First-principles data

## amorphous Ga-Zn oxide (Ga:Zn = 1:1), O atom (neighbours Ga at 1.87 Å (which has 4 O), Zn at 1.99 Å (4 O), Zn at 2.04 Å (4 O), Zn at 2.08 Å (4 O)), defect-free, quenched sample 8, 1 eV broadening, energy scale calibrated to ZnO's measured peak
r2SCAN with a full core hole results
remark: not checked against measurements; a learned potential made the glass
peak cross-section of the O K-edge absorption (1st of 2 peaks): 1.34 Mb
peak cross-section of the O K-edge absorption (2nd of 2 peaks): 0.84 Mb

## low-density non-crystalline InGaZnO$_{4}$ (mass density 5.53 g/cm³), mean spectrum of 8 random O atoms, sample 8, generated by quenching, no defect introduced, smeared by 1 eV, energy axis anchored to the peak position measured for ZnO
r2SCAN with a full core hole results
remark: not checked against measurements; a learned potential made the glass
peak cross-section of the O K-edge absorption (the only peak): 0.94 Mb

## amorphous In2O3, O atom (neighbours In at 2.11 Å (which has 5 O), In at 2.15 Å (5 O), In at 2.19 Å (6 O)), defect-free, quenched sample 7, 1 eV broadening, energy scale calibrated to ZnO's measured peak
r2SCAN with half a core hole results
remark: not checked against measurements; a learned potential made the glass
peak cross-section of the O K-edge absorption (1st of 3 peaks): 1.15 Mb
peak cross-section of the O K-edge absorption (2nd of 3 peaks): 0.84 Mb
peak cross-section of the O K-edge absorption (3rd of 3 peaks): 0.78 Mb

## amorphous Ga-Zn-O with Ga:Zn = 1:5, O atom (neighbours Ga at 1.82 Å (which has 4 O), Zn at 1.93 Å (4 O), Zn at 1.96 Å (3 O); 2.5 Å from the defect) at an O vacancy (charge 0; the missing O was bonded to 1 Ga and 3 Zn; nearest metals Zn at 1.5 Å, Zn at 1.6 Å, Zn at 1.6 Å, Ga at 2.6 Å and Zn at 3.2 Å), 1 eV smearing, energy calibration from the experimental ZnO peak position
r2SCAN with a full core hole results
remark: not checked against measurements; a learned potential made the glass
peak cross-section of the O K-edge absorption (1st of 4 peaks): 0.78 Mb
peak cross-section of the O K-edge absorption (2nd of 4 peaks): 0.84 Mb
peak cross-section of the O K-edge absorption (3rd of 4 peaks): 0.48 Mb
peak cross-section of the O K-edge absorption (4th of 4 peaks): 0.42 Mb